First-principles data

| Compound | Symmetry | Case | Method | Remark | Result | experimental value |
|---|---|---|---|---|---|---|
| ordered Mg₀.₅Zn₀.₅S₀.₇₅Te₀.₂₅ | Amm2 | at 1 GPa | LDA | - | calculated direct gap Eg,dir 0.833 eV | - |
| NaLiSrSiO4 | I-4 | - | GW (G0W0@PBE) | - | calculated direct gap Eg,dir 7.448 eV | - |
| 2H-carborundum | - | +2.4% [11̄00] uniaxial strain, lateral dimensions fixed | GW (G0W0@HSE06) | - | calculated direct gap Eg,dir 5.243 eV | unstrained SiC (3C, F-43m): smallest direct gap 6.0 eV (298 K) |
| KLaSe₂ | R3̄m | keeping the KSmSe₂ lattice | optB86b-vdW+U | - | calculated direct gap Eg,dir 2.364 eV | - |
| BeZnPb₂P₂As₂ | P1 | - | HSE06 | - | calculated direct gap Eg,dir 0.501 eV | - |
| BaSr₂MgTe₄ | P2/m | - | MN15 | - | calculated direct gap Eg,dir 3.288 eV | - |
| TiSi₃C₄ | Amm2 | - | r²SCAN | - | calculated direct gap Eg,dir 1.994 eV | - |
| PbZn₃Se₂STe | Cm | - | SCAN | - | calculated direct gap Eg,dir 1.885 eV | - |
| LiScPb2O6 | R3 | +1.6% uniaxial strain along [11-20], other dimensions held | HSE06 | - | calculated direct gap Eg,dir 2.208 eV | - |
| ordered CdS₀.₇₅Se₀.₁₂₅Te₀.₁₂₅ | R3m | uniaxial [0001] strain of +2% | HSE06 | - | calculated direct gap Eg,dir 0.435 eV; strain energy 2.340 meV/atom; uniaxial normal stress (compression negative) 1.415 GPa | - |
| SrPbMg2O2S2 | P3m1 | - | HSE03 | - | calculated direct gap Eg,dir 3.827 eV | - |
| ordered Ge₀.₅Si₀.₅C | P6̄m2 | uniaxial [11̄00] strain of +0.5% | GFN1-xTB (tight binding) | doubtful: it relaxed to a cell whose proportions differ from the given one's by over 8% | calculated direct gap Eg,dir 2.121 eV | - |